Simulation summary

Within r2SCAN+rVV10, the band of the Mo-Cl stretch of Cl bonded to Mo (one mode per cell) at the reacting site before the step O-H* + O-MoO2Cl* → (O)2MoO2* + HCl (earlier: MoO2Cl2 binds at O-H and loses Cl as HCl) on hydroxylated monoclinic HfO2(001), with 7.6 bridging OH per nm² (1.1 nm² cell) (remark: less sure, as it couples to atoms that were held) is found to have a fraction of the band's vibrational character from the assigned motion of 79 %.
Within r2SCAN+rVV10, the band of the bend of CH bonded to two C and Ru (mixed with the C-C stretch of CH bonded to two C and Ru; the highest in wavenumber of 3 such; 2 modes per cell) at the reacting site before the step O-H* + O-Ru(EtCp)* → (O)2Ru* + EtCpH (earlier: Ru(EtCp)(dmpd) binds at O-H and loses dmpd as Hdmpd; dmpd = 2,4-dimethylpentadienyl) on amorphous SiO2 with 4.1 OH per nm² (1.5 nm² cell) (remark: such values missed their lab check in r2SCAN+rVV10; one small patch, and a learned potential made the glass) is found to have a position of the band's lowest-lying mode in the harmonic approximation of 1220 cm⁻¹ and a harmonic frequency ω of the band's highest-frequency mode of 1242 cm⁻¹.